Simulation summary

According to r²SCAN, Ag$_{4}$Au$_{3}$Sn (space group Immm) has a reflectivity (450 nm) of 58 %, a reflectivity (550 nm) of 77 %, a reflectivity (633 nm) of 83 % and a reflectivity (650 nm) of 84 %. According to r2SCAN+rVV10, RbNaPuS3 (space group P21/m) has an E$_{hull}$ of 51 meV per atom, a cohesive energy (E$_{coh}$) of 4.12 eV atom⁻¹, a crystallographic density D$_{x}$ of 4.59 g/cm3 and an energy of formation including the spin-orbit interaction of -1.651 eV atom⁻¹. At the r²SCAN level, NaTi2(PO4)3 (space group R-3c) shows a heat of formation of -2.78 eV atom⁻¹. According to r²SCAN, NaAgBe$_{2}$F$_{6}$ (space group C2/c) has an electron effective mass along a direction 15° from the reciprocal axis c* of 0.62 mₑ, an effective mass of electrons along the crystallographic b axis of 0.71 mₑ and a m$_{e}$* at 15° from a of 0.72 mₑ. At the r2SCAN + SOC level, Ni$_{14}$PtGe (space group Amm2) shows a Pt orbital moment for magnetization along the a axis of 0.033 Bohr magnetons and a Pt orbital magnetic moment (spin quantization axis along b) of 0.055 Bohr magnetons. According to r²SCAN, MgNiAl$_{5}$ (space group P4/mmm) has an avg. Bader vol. (Mg) of 5.7 Å³, an avg. Bader vol. (Ni) of 29.2 Å³ and an avg. Bader vol. (Al) of 15.6 Å³. At the r²SCAN level, Sc2ZrIn3 (space group P4/mmm) shows an In 5p orbital occupancy per atom of 2.4 and an occupied In 5p band center relative to the Fermi level of -2.62 eV. According to r²SCAN, Ca5In2Si2 (space group Cmce) has a Si–Si nearest-neighbor distance of 2.40 angstrom, a minimum Ca–Si interatomic distance of 3.08 angstrom and a minimum Ca–In interatomic distance of 3.29 angstrom. According to r²SCAN, Au4AlP10 (space group R3m) has a heat of formation of -0.18 eV atom⁻¹. According to r²SCAN, Hf$_{4}$Co$_{7}$Ge$_{6}$ (space group Im-3m) has a total magnetic moment per atom of 0.06 μB/atom. According to r²SCAN, Sr$_{2}$Au$_{8}$Bi (space group C2/m) has a resistivity × MFP, worst axis of 28.5 ×10⁻¹⁶ Ω m². At the r²SCAN level, TaTc (space group Pm-3m) shows a DOS at E$_{F}$ of 0.21 per eV per atom. According to r²SCAN, SrPt$_{2}$InSb (space group P2$_{1}$/m) has a calculated E$_{g}$^SOC of 0.00 eV. At the r2SCAN shifted to the HSE06 gap level, Li$_{2}$BaMg(PO$_{4}$)$_{2}$ (space group P-3) shows a long-wavelength index of refraction of 1.67, an ion-clamped dielectric constant of 2.78, a RI at 589 nm of 1.68, a Δn (long-wavelength limit) of 0.001, a birefringence at 589 nm of 0.001 and a reciprocal dispersive power of 78. According to r2SCAN+rVV10, YCuTe2 (space group P-421m) has an E$_{hull}$ of 110 meV per atom, a cohesive energy (E$_{coh}$) of 4.34 eV atom⁻¹, a crystallographic density D$_{x}$ of 6.03 g/cm3 and an energy of formation including the spin-orbit interaction of -0.959 eV atom⁻¹. At the r2SCAN+rVV10 level, Sn$_{2}$TeS$_{6}$ (space group P-31m) shows a heat of formation of -0.31 eV atom⁻¹.